Cs2PoAt6 [Fm-3m], (111) surface plane, 6.9 Å film; r²SCAN+D3(BJ) (remark: doubtful: it includes the strain energy of another functional's geometry); surface formation energy: 0.12 J/m2
Zr2TiN2 [C2/m], (100) surface, 9.2 Å film; r2SCAN meta-GGA; surface formation energy: 2.80 J/m2
In2Ti3Se6 [C2/m], (010) surface plane, 5.3 Å film; r2SCAN meta-GGA; surface formation energy: 0.56 J/m2
PrNaO2 [I4_1/amd], (001) surface plane, 5.4 Å film; PET-OMat-S (machine-learned potential); surface formation energy: 0.55 J/m2
CrV2B6 [P6/mmm], (10-10) surface plane, 13.3 Å film; DFT (PBEsol); surface formation energy: 3.43 J/m2
AlAgO2 [I-42d], (110) surface plane, 10.5 Å film; DFT-LDA (remark: doubtful: it includes the strain energy of another functional's geometry); surface formation energy: 1.59 J/m2
GaNi4Fe3 [I4/mmm], (100) surface plane, 8.8 Å film; r2SCAN meta-GGA (remark: doubtful: it includes the strain energy of another functional's geometry); surface formation energy: 2.23 J/m2
Zr4VCN4 [I4mm], (110) surface, 6.8 Å film; DFT (PBEsol); surface formation energy: 1.42 J/m2
YC [C2/m], (010) surface plane, 7.0 Å film; DFT (PBEsol); surface formation energy: 1.53 J/m2
Al4Ir3 [R-3m], (0001) surface plane, 6.7 Å film; mBEEF (remark: doubtful: it includes the strain energy of another functional's geometry); surface formation energy: 1.75 J/m2
BiAlSr2O6 [I4/m], (100) surface plane, 11.1 Å film; DFT (PBEsol); surface formation energy: 1.17 J/m2
Pd [R-3m], (0001) surface plane, 20.4 Å film; WC (remark: doubtful: it includes the strain energy of another functional's geometry); surface formation energy: 1.62 J/m2; vs measured: Pd (fcc, Fm-3m): mean surface energy 2.1 J/m²
Ti8Nb [I4/mmm], (110) surface, 6.1 Å film; PET-OMAD-S (machine-learned potential); surface formation energy: 1.64 J/m2
ScYCSe [R3m], (11-20) surface plane, 7.1 Å film; DFT-LDA (remark: doubtful: it includes the strain energy of another functional's geometry); surface formation energy: 1.52 J/m2
ZnSe [R3m], (11-20) surface plane, 8.0 Å film; DFT (PBEsol); surface formation energy: 0.38 J/m2; vs measured: ZnSe (F-43m): surface energy 0.6 J/m² ((110) face, fracture energy, fracture experiments)
Mo2Nb [I4/mmm], (001) surface plane, 14.3 Å film; DFT-LDA (remark: doubtful: it includes the strain energy of another functional's geometry); surface formation energy: 4.05 J/m2